Compound  Space group  System  Functional  Remark  Result
AlBP2  No. 115  biaxially strained by +1% in the (001) plane  MS2  -  volume 15.9 Å³/atom
Hf3W3Ge2Si  P-62m  -  HSE06  -  energy of formation -0.46 eV/atom
magnesium tin telluride MgSnTe2  No. 166  2 GPa  HSE06  -  density of states within about 0.2 eV of the Fermi level 0.016 states/eV per atom
indium phosphide  -  biaxially strained by +1% in the (110) plane  LDA+SOC  -  lowest optical phonon at the zone centre (negative if imaginary) 296.7 cm⁻¹
Al5P4Sb  No. 82  -  PET-OMAD-S (machine-learned potential)  -  energy of formation -0.46 eV/atom
Al4N2PAs  No. 156  -  r2SCAN  without LO-TO splitting  top optical phonon 734 cm-1
titanium molybdenum sulfide TiMoS4  No. 160  -2.4% strain along the [1-100] axis, no transverse cell relaxation  HSE06+D3(BJ)  -  density of states within about 0.2 eV of the Fermi level 0.121 states/eV per atom; energy relative to the unstrained cell 7.041 meV/atom; uniaxial stress, positive in tension -5.609 GPa
tungsten hafnium molybdenum oxide WHfMoO6  No. 149  -  r2SCAN  -  net moment 0.22 μB/atom
Co-Pt compound CoPt8  No. 139  -  r2SCAN  -  bulk modulus 259 GPa
Ru-Rh-Pt-Al compound RuRhPtAl3  No. 38  biaxially strained by +1.5% in the (001) plane  r2SCAN+SOC  -  density of states within about 0.2 eV of the Fermi level 0.215 states/eV per atom
Ag2ZnSiSSe3  No. 8  biaxially strained by -2.4% in the (100) plane  HSE06  -  calculated band gap 1.63 eV
Sc2NbVO7  Cm  -  HSE06  -  volume 13.5 Å³/atom
SrPbAlNbO6  No. 216  -  MACE-MPA-0 (machine-learned potential)  doubtful: the cell and its end members may not have kept one structure  energy of mixing from Sr2AlNbO6 and Pb2AlNbO6 in the Fm-3m structure -4.008 meV/atom
Hf-Ti-Rh compound Hf3TiRh2  No. 99  biaxially strained by -1.5% in the (001) plane  PET-OMAD-S (machine-learned potential)  without LO-TO splitting  top optical phonon 256 cm-1
Cd3SnS3Se  R3m  -  HISS  -  volume 21.8 Å³/atom
PtPd3Ge2Si2  No. 38  same cell size and shape as PtNi3Ge2Si2  HSE06  -  calculated band gap 0.00 eV